Calculated properties

Within RPBE//rev-vdW-DF2, SiN on Ir(111) (remark: the same calculation in rev-vdW-DF2 missed its lab check) is found to have a formation energy E_f with respect to gaseous NH3, SiH4 and H2 of 0.32 eV.
an isolated system of one neutral argon atom and one neutral lead atom (lowest electronic state found, relative to the separate atoms) was studied in scalar-relativistic r2SCAN (remark: not checked against measurements), where its V(r = 0.3 Å) equals 8550.8 eV, its V(r = 0.35 Å) equals 5775.1 eV, its V(r = 0.4 Å) equals 4012.0 eV, its V(r = 0.45 Å) equals 2857.0 eV, its V(r = 0.5 Å) equals 2089.3 eV and its V(r = 0.6 Å) equals 1197.3 eV.
Within rev-vdW-DF2//r2SCAN+rVV10, the reaction O-H* + SiH4 → O-SiH3* + H2 on amorphous Si2N2O with surface coverages of 1.7 nm⁻² for NH2, 3.4 nm⁻² for OH and 3.4 nm⁻² for NH (1.18 nm² cell) (remark: not checked against measurements; its edge-sharing tetrahedra may be unusually reactive; one patch of a glass that a learned potential made; the slab has a lower form) is found to have a ΔE_r for non-interacting reactants going to non-interacting products of -0.95 eV.
Within LAK on r2SCAN geometries, a Zn atom (bonded to 4 O; 3.23 Å from the defect) at an O vacancy holding one H (charge +1; as H on metal; the missing O was bonded to 3 Ga; nearest metals Ga at 1.8 Å, Ga at 2.0 Å, Ga at 2.0 Å, Zn at 3.2 Å and Ga at 3.4 Å) in a-GaZnO (Ga:Zn = 5:1) (remark: such values missed their lab check; a learned potential made the glass; includes a lasting rearrangement of the glass) is found to have a C_Q(⁶⁷Zn) of 18.4 MHz.
the gas-phase reaction Al(N(CH3)2)2F → Al(N(CH3)2)2 + F was studied in PBE0-D3(BJ) (remark: not checked against measurements), where its enthalpy of reaction at 298 K equals 638.5 kJ mol⁻¹ and its reaction entropy at 298 K and 1 bar equals 139 J/(mol K).
Within r2SCAN+rVV10, an unsupported 6-cation-layer ZrO2 (011) slab cleaved from the monoclinic P21/c phase (bare) (remark: not checked against measurements) is found to have a mean d(M–O_2c) at the surface of 1.98 Å, a mean Bader charge q_B of μ_2-O at the surface of -1.21 e, a mean d(M–O_3c) at the surface of 2.13 Å and a mean Bader charge q_B of μ_3-O at the surface of -1.33 e.
Within r2SCAN meta-GGA, O on N's site in a stack of amorphous HfO2 and amorphous SiO2 between TiN(001) electrodes with 1.7 more O per nm² (in the electrode's outer plane at interface 1 (with the amorphous HfO2), at a site bonded to 5 Ti, 8.6×10¹³ per cm²) (remark: one site in one model) is found to have a distance from the O atom to its nearest bonded neighbour, Ti of 2.08 Å and a Bader charge of the O atom of -1.39 e.
Within r2SCAN-D4//ωB97X-D3(BJ), the gas-phase ion-pair formation e⁻ + Si(NH2)(OMe)3 → Si(NH2)(OMe)2⁺ + OCH3⁻ + e⁻ (remark: not checked against measurements) is found to have an E_th (thermochemical, 0 K) of 9.48 eV.